Calculated properties

formula & system & theory & remark & result \\
\hline
heavily bromine-doped SnO₂ (P42/mnm) with 1.04% oxygen-site substitution (5.7×10²⁰ cm⁻³) & host at its undoped r2SCAN lattice constants, regularly spaced neutral dopants with local mm2 symmetry, without spin-orbit effects & r2SCAN & not checked against measurements; another form is close in energy, and other methods may prefer it & electron–dopant coupling strength (RMS matrix element × cell volume, Δk = 0.57 Å⁻¹, 1.07 eV from the CB edge) 80 eV Å³ \\
amorphous In-Zn-O with In:Zn = 1:5 & O atom (of a hydroxyl; neighbours Zn at 2.04 Å (which has 4 O), Zn at 2.05 Å (4 O), In at 2.14 Å (5 O); H at 0.979 Å; 0.98 Å from the defect) at interstitial H (charge +1; as a hydroxyl; nearest metals In at 2.5 Å, Zn at 2.5 Å, Zn at 2.6 Å, Zn at 2.8 Å and Zn at 2.8 Å) & r2SCAN with half a core hole & such values missed their lab check; a learned potential made the glass; includes a lasting rearrangement of the glass & O K-edge absorption onset shift relative to the same atom without the defect 2.16 eV; centre-of-gravity shift of the O K-edge absorption spectrum with respect to the same atom in the defect-free cell 1.64 eV \\
Ti(0001) whose terrace holds 3.4 I atoms per nm² & etch step *TiI3 + *I → TiI4(g) (the Ti is an adatom, and takes I from the terrace), periodic surface cell, 1.19 nm² in area & RPBE//r2SCAN+rVV10 & not checked against measurements; its electronic state is in doubt; other bonds change too; r2SCAN+rVV10's magnetism here may be an artefact; the reference surface isn't in its lowest form & product desorption energy 3.57 eV \\
the gas-phase reaction HfCpCl3 → HfCpCl2 + Cl & - & a collision-limit estimate on CCSD(T)//PBE0-D3(BJ) & not checked against measurements & upper bound on log10(k∞/s⁻¹) at 200 °C -36.8; upper bound on log10(k∞/s⁻¹) at 300 °C -27.5; upper bound on log10(k∞/s⁻¹) at 400 °C -20.9 \\
H₂O₂-mediated oxidation of the SiGe model compound Ge(GeH₃)(SiH₃)₂–H at the Ge–H bond in water & 3 additional explicit water molecules, 1 M etchant, single-step oxidation & LC-ωPBE-D3(BJ)/SMD//B3LYP-D4 & this method missed its lab check; the change with temperature is unreliable; B3LYP-D4 and ωB97M-V disagree, so the saddle may be misplaced; ωB97M-V's barriers for Ge and SiGe are far above those from measured etch rates & log10 of the reaction rate per bond in 1/s from the Eyring equation at 80 °C with 1 M etchant -15.5 \\
transition state for diffusion of N into the Mo/Si-terminated tetragonal MoSi2(110) surface & 9.3 N nm⁻² adsorbed layer with 5 atoms per cell, most weakly bound atom, between its lowest-energy site at depth 0 to 2.15 Å and that at depth 2.15 to 4.3 Å, other atoms of the layer left on the surface & rev-vdW-DF2 & the layer reconstructs the surface, and other reconstructions may be lower & largest shift in a host atom's position caused by all nitrogen atoms in the cell 1.35 Å; elastic energy stored in the cell's host lattice by all its nitrogen atoms 4.22 eV \\
(100) surface of β-ZrF₄ with one ZrF₄ unit added & reaction ZrBr2* + F* + HBr(g) → ZrBr3* + HF(g) at the added Zr atom (originally bonded to 6 F), periodic surface cell, 1.54 nm² in area & HSE06-D3(BJ)//r2SCAN+rVV10 & not checked against measurements; a state may be metastable & ΔE_uptake of the ligand -0.04 eV \\
bare (110)-oriented Mo & band of the antisymmetric Mo-C stretch of C bonded to Co, three Mo and O (mixed with the Co-C stretch of C bonded to Co, three Mo and O; the lower in wavenumber of 2 such; one mode per cell) at the reacting site after the step CoCp(CO)2 → Co(C5H5)(CO)* + CO*, computational cell 1.1 nm² in area & PBEsol & such values missed their lab check in r2SCAN+rVV10; the product may have lower forms & band position (harmonic approximation) 309 1/cm \\